{"formula": "C10H10Br4", "sg": "#14", "case": "under 2 GPa", "xc": "rVV10", "lowest optical phonon at the zone centre (negative if imaginary) [cm⁻¹]": 33.99}
{"formula": "Ni3Zn3Ga2", "sg": "#47", "xc": "MACE-MPA-0 (machine-learned potential)", "lowest optical phonon at the zone centre (negative if imaginary) [cm⁻¹]": 83.51}
{"formula": "Zr2N2O", "sg": "#139", "case": "+3% equibiaxial strain in (100), other strain components zero", "xc": "SCAN+rVV10", "energy relative to the unstrained cell [meV/atom]": 33.23, "mean in-plane stress, positive in tension [GPa]": 9.765}
{"formula": "Co5Ni3Pt2", "sg": "#38", "xc": "HISS", "density of states within about 0.2 eV of the Fermi level [states/eV per atom]": 0.292, "spin polarisation near the Fermi level [%]": -28.93, "largest spin moment on one atom [μB]": 2.293}